Computed values

compound & system & theory & remark & adsorption energy before reaction (negative if bound) [eV] \\
\hline
bixbyite In2O3(111) with a bridging hydroxyl coverage of 3.4 OH/nm² & reaction OH* + AcOH → OAc* + H2O (surface group's replacement), 1.78 nm² supercell & ωB97M-V//r2SCAN+rVV10 & not checked against measurements; a more strongly bound state lies off this path & -0.74 \\